We ran r2SCAN+rVV10 on Re substituting for Cu in TiCu2Al (Fm-3m) (6.25% Re) and found that its N(E) within ~0.4 eV of EF is 0.394 states/eV per atom.

When In5AlAs3Sb3 (Amm2) is calculated with LDA, the N(E) within ~0.4 eV of EF is 0.357 states/eV per atom.

When germanium on the aluminum site (Ge_Al) (site 4 of 4) in In3Al4As4Sb3 (Cm) (1 of 12 replaced) is calculated with TM (remark: doubtful: it includes the strain energy of another functional's geometry), the ΔE_sub is 0.91 eV.

When BaBi2Al2O7 (R32) is calculated with MACE-MPA-0 (machine-learned potential), the formation energy per atom is -2.38 eV per atom.

We ran HSE06 on NaScAs2O7 (C2) and found that its electron band mass is 0.52 m_0.

When tin on the germanium site (Sn_Ge) (site 1 of 2) in Si4CGe3 (P-4m2) (1 of 12 replaced) is calculated with BEEF-vdW (remark: doubtful: it includes the strain energy of another functional's geometry), the ΔE_sub is 1.06 eV.

When Ni3Ge2 (R-3m) is calculated with PBEsol, the N(E) within ~0.2 eV of EF is 0.582 states/eV per atom, the Hill-averaged shear modulus GH is 74.29 GPa, the modulus of elasticity (Hill average) is 193.8 GPa, the elastic stiffness coefficient c11 is 288.5 GPa, the elastic stiffness coefficient c12 is 137.4 GPa and the elastic stiffness coefficient c13 is 95.04 GPa.

When Mo3WSeS7 (Cm) is calculated with MACE-MPA-0+D3(BJ) (machine-learned potential), the formation energy per atom is -0.94 eV per atom.